Computed values

Calculations on diffusion of the pair of substitutional Mg and a vacancy on Si sites along the Σ11 (113)[1-10] symmetric tilt grain boundary in fluorite NiSi2 with RPBE (remark: not checked against measurements) yield a ΔE_seg (reference: same defect in bulk NiSi2, negative = segregation favored) of -1.35 eV.